Computed values

Formula & Symmetry & Method & Result \\
\hline
orthorhombic CrNiRh$_{2}$ & Pmmm & DFT (r2SCAN) & interband contribution to ε$_{2}$ at 0.5 eV 153; interband contribution to ε$_{2}$ at 0.75 eV 94; interband contribution to ε$_{2}$ at 1 eV 70; interband contribution to ε$_{2}$ at 1.25 eV 46; interband contribution to ε$_{2}$ at 1.5 eV 38; interband contribution to ε$_{2}$ at 2 eV 27 \\
orthorhombic CaCu$_{2}$ZnGa & Imm2 & DFT (r2SCAN) & interband contribution to ε$_{2}$ at 0.5 eV 61; interband contribution to ε$_{2}$ at 0.75 eV 55; interband contribution to ε$_{2}$ at 1 eV 35; interband contribution to ε$_{2}$ at 1.25 eV 29; interband contribution to ε$_{2}$ at 1.5 eV 22; interband contribution to ε$_{2}$ at 2 eV 13 \\
Ta6O13 & C2/m & DFT (r2SCAN) & interband contribution to ε$_{2}$ at 0.5 eV 14; interband contribution to ε$_{2}$ at 0.75 eV 7.8; interband contribution to ε$_{2}$ at 1 eV 4.7; interband contribution to ε$_{2}$ at 1.25 eV 4.9; interband contribution to ε$_{2}$ at 1.5 eV 5.0; interband contribution to ε$_{2}$ at 2 eV 1.7 \\
ScAg2Zn2 & Cm & DFT (r2SCAN) & interband contribution to ε$_{2}$ at 0.5 eV 16; interband contribution to ε$_{2}$ at 0.75 eV 19; interband contribution to ε$_{2}$ at 1 eV 33; interband contribution to ε$_{2}$ at 1.25 eV 41; interband contribution to ε$_{2}$ at 1.5 eV 31; interband contribution to ε$_{2}$ at 2 eV 19 \\
La2Pd4GeP3 & P4mm & DFT (r2SCAN) & interband contribution to ε$_{2}$ at 3 eV 10; interband contribution to ε$_{2}$ at 5 eV 8.7 \\
orthorhombic VRh$_{2}$Ir & Cmcm & DFT (r2SCAN) & interband contribution to ε$_{2}$ at 0.5 eV 53; interband contribution to ε$_{2}$ at 0.75 eV 46; interband contribution to ε$_{2}$ at 1 eV 39; interband contribution to ε$_{2}$ at 1.25 eV 48; interband contribution to ε$_{2}$ at 1.5 eV 56; interband contribution to ε$_{2}$ at 2 eV 64 \\
hexagonal Ti$_{5}$GaSb$_{3}$ & P6$_{3}$/mcm & DFT (r2SCAN) & interband contribution to ε$_{2}$ at 0.5 eV 70; interband contribution to ε$_{2}$ at 0.75 eV 59; interband contribution to ε$_{2}$ at 1 eV 39; interband contribution to ε$_{2}$ at 1.25 eV 31; interband contribution to ε$_{2}$ at 1.5 eV 22; interband contribution to ε$_{2}$ at 2 eV 17 \\
La4Ag3Au & Pm & DFT (r2SCAN) & interband contribution to ε$_{2}$ at 3 eV 7.1; interband contribution to ε$_{2}$ at 5 eV 4.6 \\
tetragonal HfRhIrGa & I$\bar{4}$m2 & DFT (r2SCAN) & interband contribution to ε$_{2}$ at 3 eV 18; interband contribution to ε$_{2}$ at 5 eV 14 \\
tetragonal Zr$_{2}$Ir$_{2}$Sn & P4/mbm & DFT (r2SCAN) & interband contribution to ε$_{2}$ at 0.5 eV 60; interband contribution to ε$_{2}$ at 0.75 eV 72; interband contribution to ε$_{2}$ at 1 eV 57; interband contribution to ε$_{2}$ at 1.25 eV 45; interband contribution to ε$_{2}$ at 1.5 eV 29; interband contribution to ε$_{2}$ at 2 eV 20 \\
orthorhombic NbW$_{14}$Mo & Cmmm & DFT (r2SCAN) & interband contribution to ε$_{2}$ at 0.5 eV 21; interband contribution to ε$_{2}$ at 0.75 eV 25; interband contribution to ε$_{2}$ at 1 eV 21; interband contribution to ε$_{2}$ at 1.25 eV 23; interband contribution to ε$_{2}$ at 1.5 eV 26; interband contribution to ε$_{2}$ at 2 eV 26 \\
cubic ordered Sr$_{0.5}$Ca$_{0.5}$Zn & Fm$\bar{3}$m & DFT (r2SCAN) & interband contribution to ε$_{2}$ at 3 eV 4.4; interband contribution to ε$_{2}$ at 5 eV 4.0 \\
tetragonal YTiTaIr$_{2}$ & I$\bar{4}$m2 & DFT (r2SCAN) & interband contribution to ε$_{2}$ at 0.5 eV 34; interband contribution to ε$_{2}$ at 0.75 eV 31; interband contribution to ε$_{2}$ at 1 eV 24; interband contribution to ε$_{2}$ at 1.25 eV 19; interband contribution to ε$_{2}$ at 1.5 eV 23; interband contribution to ε$_{2}$ at 2 eV 15 \\
tetragonal Ca$_{6}$AgZn & I4/mmm & DFT (r2SCAN) & interband contribution to ε$_{2}$ at 3 eV 3.2; interband contribution to ε$_{2}$ at 5 eV 3.2 \\
Ni2AuTe3 & P-3m1 & DFT (r2SCAN) & interband contribution to ε$_{2}$ at 3 eV 11; interband contribution to ε$_{2}$ at 5 eV 6.9 \\
monoclinic Zr$_{2}$Pd$_{4}$Zn$_{3}$ & C2/m & DFT (r2SCAN) & interband contribution to ε$_{2}$ at 3 eV 15; interband contribution to ε$_{2}$ at 5 eV 10 \\
orthorhombic MgInSn$_{3}$ & Ama2 & DFT (r2SCAN) & interband contribution to ε$_{2}$ at 0.5 eV 42; interband contribution to ε$_{2}$ at 0.75 eV 41; interband contribution to ε$_{2}$ at 1 eV 40; interband contribution to ε$_{2}$ at 1.25 eV 43; interband contribution to ε$_{2}$ at 1.5 eV 43; interband contribution to ε$_{2}$ at 2 eV 36 \\
orthorhombic BaInGa$_{2}$Sn & Imm2 & DFT (r2SCAN) & interband contribution to ε$_{2}$ at 0.5 eV 51; interband contribution to ε$_{2}$ at 0.75 eV 39; interband contribution to ε$_{2}$ at 1 eV 26; interband contribution to ε$_{2}$ at 1.25 eV 26; interband contribution to ε$_{2}$ at 1.5 eV 25; interband contribution to ε$_{2}$ at 2 eV 28 \\
rhombohedral SrPtCu$_{2}$ & R3m & DFT (r2SCAN) & interband contribution to ε$_{2}$ at 0.5 eV 41; interband contribution to ε$_{2}$ at 0.75 eV 22; interband contribution to ε$_{2}$ at 1 eV 12; interband contribution to ε$_{2}$ at 1.25 eV 11; interband contribution to ε$_{2}$ at 1.5 eV 10; interband contribution to ε$_{2}$ at 2 eV 9.2 \\
tetragonal Mg$_{8}$Ag & I4/mmm & DFT (r2SCAN) & interband contribution to ε$_{2}$ at 3 eV 2.5; interband contribution to ε$_{2}$ at 5 eV 0.53 \\
rhombohedral Mg$_{4}$Rh$_{2}$PdAu & R$\bar{3}$m & DFT (r2SCAN) & interband contribution to ε$_{2}$ at 3 eV 11; interband contribution to ε$_{2}$ at 5 eV 4.1 \\
tetragonal Sr$_{2}$RhAuC & P4/mmm & DFT (r2SCAN) & interband contribution to ε$_{2}$ at 0.5 eV 5.8; interband contribution to ε$_{2}$ at 0.75 eV 7.8; interband contribution to ε$_{2}$ at 1 eV 7.1; interband contribution to ε$_{2}$ at 1.25 eV 9.2; interband contribution to ε$_{2}$ at 1.5 eV 11; interband contribution to ε$_{2}$ at 2 eV 14 \\
tetragonal LaAu$_{2}$Ga$_{2}$ & P4/nmm & DFT (r2SCAN) & interband contribution to ε$_{2}$ at 3 eV 8.4; interband contribution to ε$_{2}$ at 5 eV 7.5 \\
tetragonal Y$_{7}$Sn$_{3}$C$_{2}$ & I4/mmm & DFT (r2SCAN) & interband contribution to ε$_{2}$ at 3 eV 11; interband contribution to ε$_{2}$ at 5 eV 7.0 \\
monoclinic ScZr$_{4}$Ru & C2/m & DFT (r2SCAN) & interband contribution to ε$_{2}$ at 0.5 eV 70; interband contribution to ε$_{2}$ at 0.75 eV 50; interband contribution to ε$_{2}$ at 1 eV 38; interband contribution to ε$_{2}$ at 1.25 eV 33; interband contribution to ε$_{2}$ at 1.5 eV 31; interband contribution to ε$_{2}$ at 2 eV 26 \\
orthorhombic Co$_{5}$Zn$_{3}$ & Cmmm & DFT (r2SCAN) & interband contribution to ε$_{2}$ at 0.5 eV 81; interband contribution to ε$_{2}$ at 0.75 eV 60; interband contribution to ε$_{2}$ at 1 eV 41; interband contribution to ε$_{2}$ at 1.25 eV 30; interband contribution to ε$_{2}$ at 1.5 eV 24; interband contribution to ε$_{2}$ at 2 eV 18 \\
monoclinic Ba$_{2}$AgGa & P2$_{1}$/m & DFT (r2SCAN) & interband contribution to ε$_{2}$ at 3 eV 7.1; interband contribution to ε$_{2}$ at 5 eV 3.2 \\
monoclinic LaY$_{2}$HfN$_{4}$ & P2/m & DFT (r2SCAN) & interband contribution to ε$_{2}$ at 0.5 eV 0.12; interband contribution to ε$_{2}$ at 0.75 eV 1.5; interband contribution to ε$_{2}$ at 1 eV 1.3; interband contribution to ε$_{2}$ at 1.25 eV 0.45; interband contribution to ε$_{2}$ at 1.5 eV 0.28; interband contribution to ε$_{2}$ at 2 eV 0.65 \\
orthorhombic Ba$_{3}$PdGa$_{3}$ & Cmcm & DFT (r2SCAN) & interband contribution to ε$_{2}$ at 0.5 eV 44; interband contribution to ε$_{2}$ at 0.75 eV 29; interband contribution to ε$_{2}$ at 1 eV 24; interband contribution to ε$_{2}$ at 1.25 eV 19; interband contribution to ε$_{2}$ at 1.5 eV 19; interband contribution to ε$_{2}$ at 2 eV 15 \\
monoclinic La$_{4}$B$_{4}$Cl$_{5}$ & C2/m & DFT (r2SCAN) & interband contribution to ε$_{2}$ at 3 eV 3.1; interband contribution to ε$_{2}$ at 5 eV 3.1 \\
orthorhombic YHfGe$_{4}$ & Amm2 & DFT (r2SCAN) & interband contribution to ε$_{2}$ at 3 eV 16; interband contribution to ε$_{2}$ at 5 eV 12 \\
Nb6InSn & Pm-3 & DFT (r2SCAN) & interband contribution to ε$_{2}$ at 3 eV 21; interband contribution to ε$_{2}$ at 5 eV 8.9 \\